Computed values

Q: What does r²SCAN+rVV10 give for cubic TlCsBr3 (space group Fm-3m)?
A: The magnetic moment is 0.00 μ_B/atom.

Q: What does DFT (r2SCAN) give for orthorhombic NbPaO5 (space group Pbcm)?
A: The magnetic moment is 0.00 μ_B/atom.

Q: What does r²SCAN+U give for La2NiO4 (space group Immm)?
A: The magnetic moment is 0.00 μ_B/atom.

Task: estimate the hybrid DFT (HSE06) result for ZnMnSe2 (space group P-4m2).
Answer: magnetic moment 0.00 μ_B/atom

Task: estimate the DFT (r2SCAN) result for tetragonal Zn4Pd3 (space group I4/mmm).
Answer: magnetic moment 0.00 μ_B/atom

Q: What does r²SCAN+rVV10 give for tetragonal AuKS (space group I4/mmm)?
A: The magnetic moment is 0.00 μ_B/atom.

Task: estimate the HSE06+D3 result for trigonal Mg2GeS3 (space group P-3m1).
Answer: magnetic moment 0.00 μ_B/atom

Q: What does DFT (r2SCAN) give for cubic MgBiBa2O6 (space group Fm-3m)?
A: The magnetic moment is 0.10 μ_B/atom.

Q: What does r²SCAN+rVV10 give for rhombohedral Bi6YSb4As3 (space group R3)?
A: The magnetic moment is 0.00 μ_B/atom.

Task: estimate the DFT (r2SCAN) result for hexagonal MoV2C3 (space group P6_3/mmc).
Answer: magnetic moment 0.00 μ_B/atom

Task: estimate the r²SCAN+rVV10 result for Ga7AlSb4As4 (space group P2).
Answer: magnetic moment 0.00 μ_B/atom

Q: What does DFT (r2SCAN) give for monoclinic Ba3Si4H2 (space group C2/c)?
A: The magnetic moment is 0.00 μ_B/atom.